{"compound": "O8 P2 Rb1 W1", "space_group": "P2_1/c", "method": "r2SCAN+U and HSE06", "highest polar LO phonon frequency [cm^-1]": 1300}
{"compound": "Cu1 S7 Si1 Sm3", "space_group": "P6_3", "method": "r2SCAN meta-GGA", "highest polar LO phonon frequency [cm^-1]": 570}
{"compound": "Be1 Cd1 Te2", "space_group": "I-42d", "method": "r2SCAN and r2SCAN+rVV10", "highest polar LO phonon frequency [cm^-1]": 453}
{"compound": "Ag1 In1 Sn1 Te4", "space_group": "I-4", "method": "r2SCAN and r2SCAN+rVV10", "highest polar LO phonon frequency [cm^-1]": 195}
{"compound": "As2 O6 Sr1", "space_group": "P-31m", "method": "r2SCAN meta-GGA", "highest polar LO phonon frequency [cm^-1]": 779}
{"compound": "Se4 Sr1 Y2", "space_group": "Pnma", "method": "r2SCAN and r2SCAN+rVV10", "highest polar LO phonon frequency [cm^-1]": 258}
{"compound": "β-SrNH", "method": "r2SCAN meta-GGA", "highest polar LO phonon frequency [cm^-1]": 3307}
{"compound": "Cu1 S1 Se1 Y1", "space_group": "P3m1", "method": "r2SCAN meta-GGA", "highest polar LO phonon frequency [cm^-1]": 345}
{"compound": "N3 Sc1 W1", "space_group": "P2_1/m", "method": "r2SCAN meta-GGA", "highest polar LO phonon frequency [cm^-1]": 1019}
{"compound": "Au3 P7 Sn1", "space_group": "P2_1/m", "method": "r2SCAN meta-GGA", "highest polar LO phonon frequency [cm^-1]": 462}
{"compound": "Er1 I1 Se1", "space_group": "Pmmn", "method": "r2SCAN and r2SCAN+rVV10", "highest polar LO phonon frequency [cm^-1]": 228}
{"compound": "AgZrF5", "space_group": "Immm", "method": "r2SCAN meta-GGA", "remark": "has imaginary modes", "highest polar LO phonon frequency [cm^-1]": 655}
{"compound": "γ-MnP4", "method": "r2SCAN meta-GGA", "highest polar LO phonon frequency [cm^-1]": 537}
{"compound": "Cu1 Fe1 O6 Y2", "space_group": "P2_1/c", "method": "r2SCAN+U and HSE06", "highest polar LO phonon frequency [cm^-1]": 632}
{"compound": "Au1 La1 Mg1 P2", "space_group": "P3m1", "method": "r2SCAN meta-GGA", "highest polar LO phonon frequency [cm^-1]": 356}
{"compound": "Cs3Er2I9", "space_group": "P63/mmc", "method": "r2SCAN and r2SCAN+rVV10", "highest polar LO phonon frequency [cm^-1]": 168}